DFT results

At the HISS level, a bromine-on-oxygen substitution (Br_{O}) in monoclinic hafnium(IV) oxide in P21/c, #14 (on the O site with 3 Hf neighbours at a mean 2.08 Å, net spin 0 μB at charge +3 and 1 μB at charge +2) (remark: it has rearranged away from the named sites; a lower electronic state was found; one charge is never the lowest (negative U); the host also self-traps holes; such values missed their lab check) shows a vertical photoionisation energy for hole release from charge state +3 of 4.93 eV.